First-principles data

* monoclinic ordered BiTeI₀.₇₅Cl₀.₂₅ in Cm: vdW-DF3-opt1 harmonic mean of the directional hole effective masses 0.733 m_e
* orthorhombic BiIn₂O₆Sb in Pmn2₁: HLE16 (remark: doubtful) harmonic mean of the directional hole effective masses 4.399 m_e
* AgZn2AlO4 in I-42m: r²SCAN+rVV10 harmonic mean of the directional hole effective masses 2.176 m_e
* orthorhombic CaGa₂O₄ in Cmcm: r2SCAN harmonic mean of the directional hole effective masses 1.221 m_e
* rhombohedral Ca₃O₈Ta₂ in R-3m: r2SCAN (remark: doubtful) harmonic mean of the directional hole effective masses 2.587 m_e
* triclinic ordered CaAs₀.₅P₃.₅ in P1: TM harmonic mean of the directional hole effective masses 0.596 m_e
* tetragonal CSSc₂ in I-42d: r2SCAN harmonic mean of the directional hole effective masses 0.634 m_e
* rhombohedral ordered Mg₀.₈Hg₀.₂S in R3m: PBEsol harmonic mean of the directional hole effective masses 0.446 m_e, G_VRH 17.34 GPa, Young's modulus (Voigt–Reuss–Hill average) 47.29 GPa, elastic stiffness c11 87.77 GPa, elastic stiffness c12 46.79 GPa
* triclinic Ga₂MgS₂SeTe in P1: LDA harmonic mean of the directional hole effective masses 0.326 m_e, mixing enthalpy with respect to P1 MgGa₂Se₃Te and P1 MgGa₂S₃Te 0.471 meV per atom
* rhombohedral CdO₆TeZn₂ in R3: r²SCAN-L (remark: doubtful) harmonic mean of the directional hole effective masses 2.112 m_e
* triclinic F₄S₃SeZn₄ in P1: r²SCAN+D3(BJ) (remark: doubtful) harmonic mean of the directional hole effective masses 4.788 m_e
* orthorhombic BaMgTe₃Zn in Cmcm: PBEsol (remark: doubtful: the gap is so narrow that the bands may be inverted) harmonic mean of the directional hole effective masses 0.210 m_e
* orthorhombic K₂Na₂Te₄Ti in C222: r2SCAN harmonic mean of the directional hole effective masses 0.923 m_e
* monoclinic ordered AgAlSe₁.₅S₀.₅ in C2: LDA harmonic mean of the directional hole effective masses 0.385 m_e, mixing enthalpy with respect to I-42d AgAlSe₂ and I-42d AgAlS₂ 2.700 meV per atom
* orthorhombic ordered Rb₀.₅K₀.₅Sr₀.₇₅Ca₀.₂₅Bi in Fmm2: optB88-vdW (remark: doubtful) harmonic mean of the directional hole effective masses 1.146 m_e
* tetragonal Se₄SnZn₂ in P-42m: r²SCAN+D3(BJ)-ATM harmonic mean of the directional hole effective masses 0.328 m_e
* monoclinic Ge₂O₃S in P2₁: PBEsol harmonic mean of the directional hole effective masses 2.971 m_e, G_VRH 20.84 GPa, Young's modulus (Voigt–Reuss–Hill average) 47.79 GPa, largest normal-mode wavenumber at the simulation cell's Brillouin-zone center 877.4 cm⁻¹, mixing enthalpy with respect to P41212 GeO₂ and P41212 GeS₂ 33.03 meV per atom, Poisson's ratio (Hill) 0.146
* rhombohedral MgO₆Sc₂Zn₂ in R3m: r2SCAN harmonic mean of the directional hole effective masses 1.035 m_e
* KGeH3 in P21/m: SG4 harmonic mean of the directional hole effective masses 1.412 m_e, G_VRH 8.08 GPa, Young's modulus (Voigt–Reuss–Hill average) 19.85 GPa, Poisson's ratio (Hill) 0.229, vL (polycrystal) 3.116 km/s, transverse elastic wave velocity in the polycrystal 1.847 km/s
* rhombohedral Al₃Ga₂In₂N₇ in R3m: r2SCAN harmonic mean of the directional hole effective masses 0.638 m_e
* monoclinic BrC₂KN₂ in C2/m: r2SCAN harmonic mean of the directional hole effective masses 2.764 m_e, G_VRH 4.33 GPa, Young's modulus (Voigt–Reuss–Hill average) 11.69 GPa, Poisson's ratio (Hill) 0.351, vL (polycrystal) 3.047 km/s
* monoclinic Cu₂MgSeSnTe₃ in Cm: SCAN (remark: doubtful: the gap is so narrow that the bands may be inverted) harmonic mean of the directional hole effective masses 0.296 m_e
* cubic ordered AgI₀.₂₅Cl₀.₇₅ in Pm-3m: HLE16 harmonic mean of the directional hole effective masses 0.622 m_e
* hexagonal LiMgSb in P6₃mc: PBEsol harmonic mean of the directional hole effective masses 0.219 m_e, G_VRH 16.87 GPa, Young's modulus (Voigt–Reuss–Hill average) 43.34 GPa, elastic stiffness c11 70.04 GPa, elastic stiffness c12 35.26 GPa